DFT results

Task: estimate the r2SCAN+rVV10 result for an unsupported 8-cation-layer HfO₂ (011) slab cleaved from the monoclinic P21/c phase (in-plane lattice relaxed, with areas as cut, bare) (remark: not checked against measurements).
Answer: lower principal in-plane strain from the bulk's lattice (positive if tensile) -1.29 %, higher principal in-plane strain from the bulk's lattice (positive if tensile) 1.26 % and energy gained by relaxing the in-plane lattice 6.9 meV per cation